Computed values

- TiN (Fm-3m), Co diffusing by the vacancy mechanism, substituting for Ti, as a complex with a vacant Ti site: DFT (r2SCAN) Bader atomic charge of cobalt in the transition-state configuration 0.83 e, magnetic moment of Co at the transition state 1.80 Bohr magnetons, V_rel (saddle point) 2.6 Å^3, nearest cobalt-nitrogen distance at the transition state 1.99 angstrom, nearest cobalt-titanium distance at the transition state 2.42 angstrom
- gas-phase reaction Cu(Me-amd) → Cu + Me-amd, Me-amd: N,N'-dimethylacetamidinate: ωB97M-V//PBE0-D3(BJ) (remark: not checked against measurements) molar enthalpy of reaction at 298 K 258.9 kJ/mol
- H2O adsorbed on fluorinated rutile GeO2(110), with 5.6 terminal F and 5.6 bridging F per nm², coverage 0.93 per nm², intact: r2SCAN+rVV10 adsorption-induced deformation energy of the surface 0.02 eV, E_def(adsorbate) 0.00 eV, interaction energy between the distorted adsorbate and distorted surface -0.37 eV, nonlocal vdW term of the adsorption energy -0.10 eV, adsorption ΔZPE 0.07 eV, highest harmonic wavenumber of the adsorbate 3875 cm-1
- TaN (P-62m), bound Cl–vacancy pair, with the vacancy on the N site,, Cl coordinated by 5 Ta and 4 N: PBEsol on rescaled r2SCAN geometries (remark: not checked against measurements; the small cell strains the interstitial, raising its energy) vacancy trapping energy of interstitial chlorine neglecting zero-point energy (positive when trapping is favorable) 3.50 eV, trapping energy of interstitial chlorine at the vacancy (positive if trapping is favourable, including r2SCAN zero-point energy) 3.49 eV
- the gas-phase dissociation Bi(vinyl)3⁻ → Bi(vinyl)2 + C2H3⁻: ωB97M-V//ωB97X-D3(BJ) (remark: not checked against measurements; the ion is at best metastable) dissociation energy at 0 K 1.41 eV
- gaseous Al(N(CH3)2)2I, p = 10 Pa, p(N₂) = 100 Pa: unimolecular rate theory on CCSD(T)//PBE0-D3(BJ) (remark: the same calculation in ωB97M-V missed its lab check on main-group rates) base-10 logarithm of the total one-step unimolecular dissociation rate in s⁻¹ at 100 °C -11.5, base-10 logarithm of the total one-step unimolecular dissociation rate in s⁻¹ at 200 °C -6.2, base-10 logarithm of the total one-step unimolecular dissociation rate in s⁻¹ at 300 °C -2.8, base-10 logarithm of the total one-step unimolecular dissociation rate in s⁻¹ at 400 °C -0.4, temperature at which the total single-step unimolecular decomposition rate constant reaches 0.01 s⁻¹ 330 °C
- α-Al2O3 (R-3c), Mo on Al's site, charge +3, no free-carrier scattering, 1e20 defects/cm³: r2SCAN + T-matrix and Boltzmann transport (remark: this method missed its lab check on dopants that give free carriers; the defect's scattering is probably a little low; may not be converged in the phonon mesh) phonon thermal conductivity normal to the c-axis at room temperature 25.9 W/mK, lattice contribution to the thermal conductivity in the c direction at room temperature 26.8 W/mK
- aqueous-phase reaction between NH₂OH and Ge(OH)₂(SiH₃)₂ forming Ge(OH)₂(ONH₂)(SiH₃) and SiH₄, 1 mol dm⁻³ in pure water, undissociated forms, no explicit solvent: DLPNO-CCSD(T)/CBS//B3LYP-D4 plus ωB97M-V/SMD solvation (remark: checked against only a few measurements) ΔrG(25 °C) -31.6 kJ/mol
- CH₃/MoSi₂(10-11) (hexagonal phase, Si termination): RPBE//rev-vdW-DF2 (remark: the same calculation in rev-vdW-DF2 missed its lab check) adsorption energy ΔE_ads (exothermic negative) -2.06 eV, formation energy relative to CH₄(g) and H₂(g) 0.32 eV
- amorphous Ga2O3, O atom (neighbours Ga at 1.82 Å (which has 4 O), Ga at 1.84 Å (5 O), Ga at 1.85 Å (4 O)), defect-free, quenched sample 1, 1 eV broadening, energy scale calibrated to ZnO's measured peak: LAK with a full core hole on r2SCAN geometries (remark: such values missed their lab check; a learned potential made the glass) X-ray absorption onset E_onset at the O K edge (0.25 Mb criterion) 533.58 eV, centroid energy of the O K-edge absorption spectrum between 528 and 548 eV 539.24 eV, location of the 1st of 2 maxima in the O K-edge absorption cross-section 537.5 eV, O K-edge absorption peak energy (2nd of 2 peaks) 545.1 eV
- quartz (SiO₂) (P3₂21), (C_O–C_O) defect complex, charge -1, spin 1/2, about C1 symmetry, nucleus: Si with 3 O at 1.63 to 1.66 Å and 1 C at 1.81 Å, 1.81 Å from the atom with the most spin: r2SCAN on HSE06 geometries (remark: the isotropic part lacks core polarization) ²⁹Si Fermi contact term 13.3 MHz, anisotropic HF interaction constant b for ²⁹Si (defined by A∥ = a + 2b) -4.71 MHz
- a-InGaZnO (In:Ga:Zn = 3:2:1), O atom (bonded to 1 In and 2 Ga; to 1 In, 2 Ga and 1 Zn without the defect; 3.16 Å from the defect) at interstitial H (charge -1; as a hydroxyl; nearest metals Zn at 2.5 Å, Ga at 2.5 Å, In at 2.7 Å, In at 2.8 Å and Ga at 3.0 Å): LAK on r2SCAN geometries (remark: such values missed their lab check; a learned potential made the glass; metals trap two of the electrons, and in HSE06 such forms are almost never as stable as charge +1) NQCC C_Q for ¹⁷O 4.95 MHz